{"formula": "ordered Sn0.125Si0.875", "sg": "Cm, #8", "case": "uniaxial [100] strain of +3%", "xc": "PBEsol", "atomic volume [A^3/atom]": 21.9}
{"formula": "PbS2Sn", "sg": "R-3m, #166", "xc": "PBEsol", "arithmetic mean of the Voigt and Reuss shear moduli [GPa]": 33.56, "modulus of elasticity (Hill average) [GPa]": 84.91, "elastic stiffness constant C11 [GPa]": 102.3, "elastic stiffness constant C12 [GPa]": 30.58, "elastic stiffness constant C13 [GPa]": 47.09, "elastic stiffness constant C33 [GPa]": 87.63}
{"formula": "Ge2SbScTe5", "sg": "P3m1, #156", "case": "+3% (0001) biaxial strain", "xc": "rev-vdW-DF2", "atomic volume [A^3/atom]": 30.2}
{"formula": "SrAuSi3", "sg": "I4mm", "case": "+1.5% biaxial strain in the (001) plane", "xc": "r2SCAN", "lowest optical phonon frequency at Γ (imaginary shown as negative) [cm-1]": 102.3}